Within r²SCAN on r²SCAN+rVV10 geometries, a free-standing (001) slab of monoclinic (P21/c) HfO$_{2}$ with 6 cation layers (2 × 1 lateral supercell, no passivation, Nb_Hf ×1 and N_O ×1 per 53 Å² cell, dopants in the outermost cation plane) (remark: not checked against measurements) is found to have a solution energy (taking up monoclinic NbON and giving off monoclinic HfO2) of -0.201 eV per Nb and a change on doping in the vacuum-level step (face near the dopants minus far face) of 0.00 eV.